With HSE, we obtain for the (100) surface plane of CoScBN (P4/nmm) (slab thickness = 9.9 Å) a density of states within about 0.2 eV of the Fermi energy of 0.157 states/eV per atom.
Calculations on MnFe7 (Cmmm) with GGA-PBEsol yield a density of states within about 0.2 eV of the Fermi energy of 1.015 states/eV per atom, a spin polarization ratio near the Fermi energy of 45.97 % and a largest on-site spin moment of 2.189 Bohr magnetons.
Calculations on the (11-20) surface of Y2CuAl3 (P3m1) (4.4 Å film) with HSE yield an E_vac − E_F of 3.51 eV.
Calculations on the (11-20) surface of CoAuAgSn2 (P3m1) (4.3 Å film) with LDA yield a magnetization M of 0.07 Bohr magnetons per atom.
Calculations on a neutral Al vacancy in AlGaMgO4 (C2/m) (42 atoms per supercell) with TASK yield a computed widest band gap in the vicinity of the Fermi level of 4.903 eV and a computed HOMO-LUMO gap of 0.092 eV.
Calculations on the (010) surface of YbBr2 (Pnnm) (6.8 Å film) with HSE (remark: 4f levels left out) yield an ionization energy of 8.19 eV.
Calculations on a neutral Se vacancy (next to 1 Bi and 2 In) in InBi2Se4Cl (C2/m) (vs. pure elements, 24 atoms/cell) with rev-vdW-DF2 (remark: doubtful: it includes the strain energy of another functional's geometry) yield a defect formation enthalpy ΔH_f of 2.23 eV.
Calculations on Ga-site Si in GaZnSc2 (P4/mmm) (substitution level 1/8) with r2SCAN+SOC yield a density of states within about 0.4 eV of the Fermi energy of 0.564 states/eV per atom.
With GGA-PBEsol, we obtain for RhTiSi (Pnma) a density of states within about 0.4 eV of the Fermi energy of 0.729 states/eV per atom, a G_VRH of 98.16 GPa, a VRH-averaged elastic modulus E of 253.7 GPa, a Poisson's ratio ν_H in the Hill approximation of 0.292, a longitudinal wave speed c_L in a polycrystal of 6.908 km/s and a shear sound speed (polycrystalline) of 3.742 km/s.
With SOGGA, we obtain for Nb6MoW (Cmmm) a density of states within about 0.4 eV of the Fermi energy of 1.077 states/eV per atom and an excess enthalpy over a mechanical mixture of P4/mmm Nb3Mo and P4/mmm Nb3W of -0.071 meV/atom.
With r²SCAN, we obtain for Hf-site Ti in AlTa2HfC2 (P63/mmc) (doped with 25% titanium) a density of states within about 0.4 eV of the Fermi energy of 0.263 states/eV per atom.
Calculations on Se-site Br (6-fold site) in Sb10Se3 (R-3m) (substitution level 1/12) with TM yield a density of states within about 0.4 eV of the Fermi energy of 0.210 states/eV per atom.